Calculated properties

| crystal | symmetry | system | theory | remark | electron work function [eV] |
|---|---|---|---|---|---|
| (110) intermetallic ZrRuRhGa surface | No. 216 | 11.0 Å thick layer | rVV10 | - | 4.40 |
| (11-20) La3N2S surface | No. 164 | 5.7 Å thick layer | vdW-DF3-opt1 | - | 2.52 |
| (11-20) intermetallic Ir7Rh2 surface | No. 162 | 7.0 Å thick layer | vdW-DF2 | - | 5.12 |
| (110) intermetallic VCo4Al5 surface | No. 123 | 5.9 Å thick layer | r2SCAN+rVV10 | doubtful | 4.79 |